First-principles data

[HSE06 on r2SCAN geometries] amorphous oxide with a metal composition of In:Ga:Zn = 2:1:1, O atom (bonded to 1 In and 2 Zn; 3.15 Å from the defect) at an O vacancy holding one H (charge -1; as H on metal; the missing O was bonded to 1 Ga and 2 Zn; nearest metals Zn at 1.6 Å, Ga at 1.6 Å, Zn at 2.6 Å, Zn at 2.7 Å and Zn at 3.4 Å) (remark: such values missed their lab check; a learned potential made the glass; it may ionize in a larger cell; metals trap two of the electrons, and in HSE06 such forms are almost never as stable as charge +1): NQCC C_Q for ¹⁷O = 4.13 MHz
[LAK on r2SCAN geometries] amorphous In-Zn mixed oxide with a molar In-to-Zn ratio of 1:5, O atom (bonded to 1 In and 3 Zn; 3.52 Å from the defect) at interstitial H (charge -1; as a hydroxyl; nearest metals Zn at 2.5 Å, Zn at 2.5 Å, Zn at 2.5 Å, Zn at 2.6 Å and Zn at 3.1 Å) (remark: such values missed their lab check; a learned potential made the glass; it may ionize in a larger cell; metals trap two of the electrons, and in HSE06 such forms are almost never as stable as charge +1): NQCC C_Q for ¹⁷O = 2.90 MHz
[HSE06 on r2SCAN geometries] amorphous oxide with a metal composition of In:Ga:Zn = 1:4:1, O atom (bonded to 1 In and 3 Ga; 3.76 Å from the defect) at an O vacancy with one H 2.6 Å away (charge -1; as H on metal; the missing O was bonded to 1 In and 2 Ga; the metals nearest to the vacant site are Ga at 1.4 Å, In at 1.9 Å, Ga at 2.1 Å, Zn at 3.1 Å and Ga at 3.4 Å) (remark: such values missed their lab check; a learned potential made the glass; metals trap two of the electrons, and in HSE06 such forms are almost never as stable as charge +1): NQCC C_Q for ¹⁷O = -2.36 MHz
[r²SCAN] amorphous In-Ga-Zn oxide (In:Ga:Zn = 2:1:2), O atom (bonded to 2 In, 1 Ga and 1 Zn; 2.60 Å from the defect) at an O vacancy with one H 2.3 Å away (charge -1; as H on metal; the missing O was bonded to 2 In and 1 Zn; the metals nearest to the vacant site are In at 1.6 Å, In at 1.8 Å, Zn at 2.3 Å, Zn at 2.8 Å and Zn at 3.3 Å) (remark: such values missed their lab check; a learned potential made the glass; metals trap two of the electrons, and in HSE06 such forms are almost never as stable as charge +1): NQCC C_Q for ¹⁷O = -2.97 MHz, asymmetry parameter η of the electric field gradient tensor = 0.68
[r²SCAN] amorphous In-Ga mixed oxide with a molar In-to-Ga ratio of 2:1, O atom (bonded to 3 In and 1 Ga; 2.76 Å from the defect) at an O vacancy (charge 0; the missing O was bonded to 1 In and 2 Ga; nearest metals Ga at 1.7 Å, Ga at 2.0 Å, In at 2.4 Å, In at 2.9 Å and Ga at 3.7 Å) (remark: such values missed their lab check; a learned potential made the glass; it may ionize in a larger cell): NQCC C_Q for ¹⁷O = -2.67 MHz, asymmetry parameter η of the electric field gradient tensor = 0.59
[r2SCAN with semicore states] amorphous In-Ga oxide (In:Ga = 1:1), O atom (bonded to 2 In and 1 Ga at 1.84 to 2.12 Å), defect-free, quenched sample 6 (remark: such values missed their lab check; a learned potential made the glass): NQCC C_Q for ¹⁷O = 5.20 MHz
[HSE06 on r2SCAN geometries] amorphous Ga-Zn mixed oxide with a molar Ga-to-Zn ratio of 1:5, O atom (neighbours Ga at 1.84 Å (which has 4 O), Zn at 1.93 Å (4 O), Zn at 2.03 Å (5 O), Zn at 2.04 Å (4 O); 3.05 Å from the defect) at interstitial H (charge -1; as H on metal; nearest metals Zn at 1.7 Å, Zn at 1.8 Å, Zn at 2.9 Å, Zn at 3.0 Å and Ga at 3.1 Å) (remark: such values missed their lab check; a learned potential made the glass; usually not the lowest form at this charge): NQCC C_Q for ¹⁷O = 2.89 MHz, asymmetry parameter η of the electric field gradient tensor = 0.75
[HSE06 on r2SCAN geometries] amorphous In-Ga-Zn oxide (In:Ga:Zn = 5:1:6), O atom (bonded to 1 In and 2 Zn; to 2 In and 2 Zn without the defect; 3.91 Å from the defect) at interstitial H (charge -1; as H on metal; nearest metals Zn at 1.7 Å, In at 1.9 Å, Zn at 2.2 Å, Zn at 3.3 Å and In at 3.5 Å) (remark: such values missed their lab check; a learned potential made the glass; usually not the lowest form at this charge): NQCC C_Q for ¹⁷O = 3.66 MHz